Simulation summary

| Compound | Space group | System | Method | Remark | Result |
|---|---|---|---|---|---|
| polar orthorhombic (Pca21) ZrO2 with Lu on 3.12% of the cation sites and Nb on 3.12% of the cation sites | - | stress-free, one quasi-random Zr30LuNbO64 cell | r²SCAN+rVV10 | - | ECN of O 3.4; mean bond length of oxygen atoms 2.142 Å |
| clean Ru(0001) surface | - | reaction [C2H5S]* + Ru(EtCp)2 → EtCp* + [C2H5S]Ru(EtCp) (Ru(EtCp)2 = bis(ethylcyclopentadienyl)ruthenium) at a full inhibitor layer of ethanethiol (bound by EtSH → C2H5S* + ½ H2; 6.3 per nm²), in-plane cell area 1.57 nm², pressure of the gas 10 Pa | transition-state theory on r²SCAN+rVV10 | not checked against measurements; a structure isn't fully relaxed; an inhibitor lifts off the surface, over an unknown barrier; from a constrained structure, not a true saddle; with estimated vibrations | log10 of the prefactor of the reaction from the adsorbed state in s⁻¹ at 250 °C 12.8; log10 of the surface reaction rate constant relative to the adsorbed state, k in s⁻¹, T = 250 °C -42.9 |
| a-SiC:H (42 at.% H, Si40C44H60) | - | one HCl molecule, one cell, at the bottleneck, ring composition Si10C10, d(center–nearest atom, pristine glass) = 1.63 Å, contact d_min = 1.46 Å (H···H) | r²SCAN on r²SCAN+rVV10 geometries | not checked against measurements; the glass is a bond-switching model; for the intact gas, which may also react with the glass | energy barrier for permeation from the gas phase to the highest saddle point on the most favourable path through the glass 2.44 eV; bottleneck energy of the easiest diffusion path through the glass, relative to the most stable site 2.69 eV |
| H-Si(100) (2×1, singly terminated dimer atoms) relative to a-SiO2 at a surface OH coverage of 4.1 nm⁻² | - | initial uptake of HfCl4 after the inhibitor butylphosphonic acid (100 Pa; a full layer wherever it stays), precursor pressure at the surface 10 Pa | transition-state theory on rev-vdW-DF2//r²SCAN+rVV10 (no better than guessing on published processes) | this method missed its lab check on sticking probabilities; first steps on ideal surfaces, not a film's selectivity; one patch of a glass that a learned potential made; the limits are for a further step that takes 1 s or no time; the slab has a lower form; this approach missed its lab check on selectivity; uptake on SiO2 may be too high | lower limit of log₁₀[r_uptake(H-terminated Si)/r_uptake(SiO2)] at 150 °C -19.8; lower limit of log₁₀[r_uptake(H-terminated Si)/r_uptake(SiO2)] at 250 °C -16.8; lower limit of log₁₀[r_uptake(H-terminated Si)/r_uptake(SiO2)] at 350 °C -14.8; upper-bound log10 relative uptake rate on H-passivated Si with respect to SiO2 at 150 °C -13.5; upper-bound log10 relative uptake rate on H-passivated Si with respect to SiO2 at 250 °C -11.7; upper-bound log10 relative uptake rate on H-passivated Si with respect to SiO2 at 350 °C -10.5 |
| a-Si3N4 with an areal density of 4.3 per nm² for NH2 and 4.3 per nm² for NH | - | reaction [C6H4N3]* + Ru(tmm)(CO)3 → [C6H4N3]Ru(tmm)(CO)2* + CO (Ru(tmm)(CO)3 = tricarbonyl(trimethylenemethane)ruthenium) at a full inhibitor layer of benzotriazole (bound by benzotriazole + NH2* → C6H4N3* + NH3; 3.4 per nm²), less one molecule per cell,, in-plane cell area 1.16 nm², pressure of the gas 10 Pa | transition-state theory on r²SCAN+rVV10 | not checked against measurements; from a constrained structure, not a true saddle; its edge-sharing tetrahedra may be unusually reactive; one patch of a glass that a learned potential made; the slab has a lower form; with estimated vibrations | log10 of the prefactor of the reaction from the adsorbed state in s⁻¹ at 250 °C 13.5; log10 of the surface reaction rate constant relative to the adsorbed state, k in s⁻¹, T = 250 °C -5.6 |
| Al(CH3CH(CH3)O)Cl2 adsorbed on the aluminum-terminated (110) surface of γ-phase TiAl | - | - | rev-vdW-DF2 | - | C–O bond length in the adsorbate 1.47 Å; longest intra-adsorbate Al-Cl bond length 2.35 Å |
| WSi2 | I4/mmm, tetragonal | Pt diffusion via vacancies, occupying the W lattice site, associated with a missing W atom | optB86b-vdW on r²SCAN geometries | not checked against measurements; an upper bound; activation energies built on it missed their lab check | migration energy in the (001) plane 6.29 eV; upper-bound activation energy for migration in three dimensions 7.20 eV; peak energy of the highest impurity–vacancy exchange step, measured from the most strongly bound impurity–vacancy pair 2.85 eV |
| amorphous SiO2 between TaN(001) electrodes with 4.0 more O per nm² | - | mean line of the regular O atoms 3 to 5.5 Å from the metal in the amorphous SiO2 in a stack | PBEsol ΔSCF on r²SCAN geometries | one small model of the interface; the oxide's binding energies are probably too high | XPS binding energy of O 1s with respect to the Fermi level, calibrated to a single experimental line 532.52 eV |
| amorphous Al2O3 | - | reaction Al-O + H2S → Al-SH + H-O of one molecule with one Al-O bond, at one 1.88 Å bond picked for a low transition state and for a low product, with the attacked Al bonded to 5 O, and the leaving O to 3 Al at angles of 94° and 131° to the bond | PBE0-D3(BJ) on r²SCAN+rVV10 geometries | barely checked against measurements; a learned potential made the glass; other bonds change too; probably about 0.2 eV too low, to judge by coupled cluster on molecules; the search is unsure in glasses with a metal; the attacked bond doesn't fully break; a higher saddle may lie on the way | E_TS (vs. free gas + empty glass) 0.56 eV; activation barrier ΔE‡ referenced to the molecule's most stable precursor state at the bond 0.31 eV |
| tetragonal Ni12P5 | - | geometry optimized at the r²SCAN level | PBEsol | - | ballistic conductance per unit area across the (001) plane 0.566 ×10¹⁵ S/m²; ballistic conductance per unit area across the (100) plane 0.429 ×10¹⁵ S/m²; ballistic conductance per unit area across the (110) plane 0.406 ×10¹⁵ S/m²; ballistic conductance per unit area across the (101) plane 0.556 ×10¹⁵ S/m²; ballistic conductance per unit area across the (111) plane 0.542 ×10¹⁵ S/m² |
| Si | - | Au_{Si}–H_{i} center, charge -2, atom: Si with 3 Si at 2.32 to 2.34 Å and 1 Au at 2.40 Å, 2.4 Å from the defect | r²SCAN ΔSCF | such values missed their lab check; one k-point can split like atoms by about 0.3 eV; the frozen core may make Si's shifts 10 to 20% too large | Si 2p XPS chemical shift relative to the defect-free host -1.12 eV; initial-state component of the silicon 2p XPS chemical shift, referenced to the defect-free host -1.01 eV; ΔE_B(Si 2p) due to final-state effects (vs. the pristine host) -0.11 eV |
| tetragonal-phase (P4mm) PbTiO3(001) with RuO2-terminated SrRuO3(001) top and bottom contacts shorted together | - | 17 cation planes thick, ending in PbO, at -3% biaxial strain, cubic perovskite SrRuO3 strained to fit the film, abrupt single-domain model, at the interface that the polarization points away from | r²SCAN+rVV10 | not checked against measurements | interface distance d from the film's terminal cations to the electrode's first atomic layer 2.58 Å; buckling of the first electrode layer 0.15 Å; net Bader charge on the half of the electrode adjacent to the interface 0.77 e/nm²; average Bader charge per O atom in the film's outermost O layer -1.03 e; z(outermost O) − z(outermost cations) in the film (z pointing outward) 0.56 Å |
| the gas-phase silylation InCl3 + Si2H6 → In(SiH3)Cl2 + SiH3Cl | - | - | PBE0-D3(BJ)//ωB97X-D3(BJ) | not checked against measurements | enthalpy of reaction at 298 K -32.9 kJ/mol |
| amorphous Al2O3 on amorphous SiO2 | - | O atom (bonded to 3 Al at 1.75 to 1.88 Å; 5.2 Å into the amorphous Al2O3 from the interface) in a stack | PBEsol ΔSCF on HSE06 geometries | atoms' shifts narrowly missed their lab check; one small model of the interface | ΔBE(O 1s) vs. the amorphous Al2O3 interior mean -0.01 eV; initial-state (IS) term of the O 1s core-level shift (CLS) with the mean line inside the amorphous Al2O3 taken as zero 0.07 eV; final-state (relaxation) component of the O 1s chemical shift referenced to the mean peak position inside the amorphous Al2O3 -0.08 eV |
| amorphous In-Ga-Zn oxide (In:Ga:Zn = 5:1:3) | - | O atom (bonded to 2 In and 1 Zn; to 2 In, 1 Ga and 1 Zn without the defect; 2.11 Å from the defect) at an O vacancy holding one H (charge -1; as H on metal; the missing O was bonded to 3 In and 1 Zn; nearest metals In at 1.7 Å, Zn at 2.1 Å, In at 2.5 Å, In at 2.6 Å and In at 3.4 Å) | r2SCAN | such values missed their lab check; a learned potential made the glass; it may ionize in a larger cell; metals trap two of the electrons, and in HSE06 such forms are almost never as stable as charge +1 | C_Q (e²qQ/h) of ¹⁷O 4.07 MHz; electric field gradient asymmetry parameter 0.58 |
| gas-phase dissociative electron attachment e⁻ + CH2=CMeCOOMe → CH3C(CH2)CO⁻ + OCH3 | - | parent molecule: methyl methacrylate | PBE0-D3(BJ)//ωB97X-D3(BJ) | not checked against measurements; a ground state's spin is unsure | 0 K thermochemical limit for the reaction 3.74 eV |
| ZnCl2 in its bulk form | Pna21 | etch reaction ZnCl2(s) + THF(g) → ZnCl2(THF)(g) | HSE06-D3(BJ)//r²SCAN+rVV10 | only r2SCAN+rVV10 has a lab check's verdict | overall energy of reaction per atom etched 0.83 eV |
| amorphous In-Zn mixed oxide with a molar In-to-Zn ratio of 1:1 | - | Zn atom (neighbours O at 1.93, 1.95 and 2.06 Å; H at 1.71 Å; nearest metal Zn at 2.97 Å; 1.71 Å from the defect) at an O vacancy holding one H (charge -1; as H on metal; the missing O was bonded to 1 In and 3 Zn; nearest metals Zn at 1.8 Å, Zn at 2.1 Å, In at 2.2 Å, Zn at 2.4 Å and Zn at 3.3 Å) | HSE06 ΔSCF on r²SCAN geometries | not checked against measurements; a learned potential made the glass; it may ionize in a larger cell; metals trap two of the electrons, and in HSE06 such forms are almost never as stable as charge +1; without the cell's charged background, about 0.2 eV higher per unit of positive charge | Zn 2p core-level shift (CLS) from the mean Zn binding energy in the pristine film 0.28 eV |
| α-cristobalite SiO2(101) with 4.9 single silanols per nm² | - | reaction O-HfCl3* + Me2NNH2 → O-HfCl2(NHNMe2)* + HCl (co-reactant's ligand exchange; following O-H* + HfCl4 → O-HfCl3* + HCl; the grafted Hf is bonded to one O and one OH of the surface), 1.63 nm² cell | RPBE//r²SCAN+rVV10 | r2SCAN+rVV10 missed its lab check on barriers; a barrierless path may exist; a lower path may exist; the saddle may be that of another motion | E_a (relative to the adsorbed state) 0.88 eV; transition-state energy relative to the separated reactants 0.73 eV; E_a,rev (from an intermediate) 0.65 eV; overall barrier height, largest energy difference between any state and a later, higher one, counting desorption 0.88 eV |
| the aqueous cleavage of the Si-O bond of Si(NH2)3-OSiH3 (a cluster model of silicon oxynitride) by HF with H3O⁺ | - | 3 further explicit waters, etchant at 1 mol/L, its parts already together, associative path | r²SCAN-D4/SMD//B3LYP-D4 | this method missed its lab check; probably overstates the barrier, as another protonated group would leave first | largest free energy barrier at 25 °C measured from the reactants or any preceding on- or off-pathway minimum 99.0 kJ/mol; log10 of the reaction rate per bond in 1/s from the Eyring equation at 25 °C with the preassociated etchant complex at 1 M -4.5 |
| interstitial B at the Σ7 (321)[-111] symmetric tilt grain boundary in CsCl-type NiAl | - | 1.09 solute atoms per nm² | PBEsol | not checked against measurements | E_seg (best site, relative to the matching site in bulk NiAl, negative if bound) -2.72 eV |
| Al3Sc | Pm-3m | randomly placed Al vacancies, 5.8 per 100 lattice sites, or 8% of the Al sites | PBEsol | - | theoretical density 2.96 g cm⁻³; ΔV/V_0 vs. the defect-free crystal with equal site count (uncertainty ≥ 0.5 percentage points) -0.9 % |
| H loss from CH3NCH* to give CH2NCH* and H* on the N-terminated (10-11) facet of epsilon-TaN | - | - | harmonic transition-state theory on RPBE//rev-vdW-DF2 | - | log10 of the forward rate constant in s⁻¹ at 200 °C -0.8; log10 of the forward rate constant in s⁻¹ at 300 °C 1.5; log10 of the forward rate constant in s⁻¹ at 400 °C 3.1; log₁₀(k_−1/s⁻¹), reverse step, per site with θ = 1 for each reacting adsorbate, T = 300 °C -1.6 |
| monoclinic ZrO2 | P2_1/c, monoclinic | C_{O}–v_{O} center, charge -1, spin 1/2, on the O site with 4 Zr at a mean 2.21 Å and the O site with 3 Zr at a mean 2.09 Å, about C1 symmetry, nucleus: C with 4 Zr at 2.10 to 2.19 Å, part of the defect, 4.38 Å from the atom with the most spin | DD-PBE0 on HSE06 geometries | - | ¹³C Fermi contact term a -0.49 MHz; b(¹³C) (where A∥ = a + 2b) 3.31 MHz; Voronoi spin population of the atom 0.046 electrons |
| 4H-SiC | P63mc | B on C's site next to B on C's site, in its lowest form at each charge | HSE06 | not checked against measurements | thermodynamic transition level ε(+1/0) relative to the valence band maximum at a hydrostatic volumetric strain of -1.5% 0.107 eV; thermodynamic transition level ε(+1/0) relative to the valence band maximum at a hydrostatic volumetric strain of +1.5% 0.106 eV; (+1/0) charge transition level above the VBM at -2% biaxial strain in the (001) plane 0.118 eV; ε(+1/0) − E_VBM for the lowest-energy orientation under [100] uniaxial stress at +1% strain 0.030 eV |
| gaseous MoOCl(NMe2) | - | name: chloro(dimethylamido)oxomolybdenum | r²SCAN-D4//ωB97X-D3(BJ) | not checked against measurements | negative-ion vertical detachment energy 1.32 eV |
| amorphous In-Ga-Zn oxide (In:Ga:Zn = 2:1:1) | - | random O atom, defect-free | r²SCAN with half a core hole | such values missed their lab check; a learned potential made the glass | center of gravity of the O K-edge absorption spectrum between 528 and 548 eV (broadened by 1 eV, calibrated against the measured peak of ZnO, highest of 32 sites) 539.27 eV; 1σ spread of the O K-edge absorption centroid over 32 sites 0.31 eV; centre of gravity of the oxygen K-edge absorption spectrum in the range 528–548 eV (broadened by 1 eV, calibrated to the experimental ZnO peak), mean for the 4 sites with 2 In and 1 Ga nearest neighbours 539.01 eV; 4-site mean of the normalised first moment M_1/M_0 of the O K-edge XAS for absorbers bonded to 2 In, 1 Ga and 1 Zn (528–548 eV integration window, 1 eV broadening, calibrated against the measured ZnO peak) 538.86 eV; O K-edge XAS centroid (528–548 eV, 1 eV broadening, calibrated to the measured ZnO peak, averaged over the 4 O sites bonded to 3 In) 538.30 eV; centre of gravity of the oxygen K-edge absorption spectrum in the range 528–548 eV (broadened by 1 eV, calibrated to the experimental ZnO peak), mean for the 5 sites with 3 In and 1 Zn nearest neighbours 538.41 eV |
| baddeleyite-type (P21/c) HfO2 with 12.5% Ta substitution and 3.12% charge-compensating vacancies, both as a share of cation sites | - | relaxed lattice parameters and positions (zero stress), one Hf27Ta4O64 SQS, no configurational averaging | HSE06 on r²SCAN+rVV10 geometries | not checked against measurements | highest occupied state relative to that of the ferroelectric Pca2_1 phase (anion alignment) -0.07 eV; lowest unoccupied level relative to that of the polar Pca21 phase, aligned at the anions -0.04 eV |
| 180° domain wall parallel to (21-30) in Zn0.500Mg0.500O (wurtzite, P6_3mc) | - | IDB*-type boundary kinked every 2½ cells, advancing by displacement of its kinks, a single 216-site random arrangement | r²SCAN+rVV10 | - | mean Zn bond length inside a domain 1.974 Å; mean Mg bond length inside a domain 1.962 Å; l_av(Zn), domain wall 1.973 Å; l_av(Mg), domain wall 1.960 Å |
| RuO4 adsorbed on bare W(110) | - | coverage 0.88 per nm², reacted: split into Ru (on W) and 4 × O (on W), 4 Ru-O bonds opened | r²SCAN+rVV10 | this method missed its lab check; other products may be lower | reactive adsorption energy relative to the gas-phase molecule (negative = exothermic) -14.59 eV |
| gaseous NbF5(C2H4) | - | name: (ethylene)pentafluoroniobium | B2GP-PLYP-D3(BJ)//ωB97X-D3(BJ) | not checked against measurements; DFT may falsely share the charge between the ion's pieces | adiabatic ionization potential (cation consists of loosely bound fragments) 10.12 eV |
| Σ51 (117)[1-10] symmetric tilt grain boundary in diamond-cubic Ge | - | - | r2SCAN | may depend on the cell's size | minimum Ge-Ge distance 2.40 Å |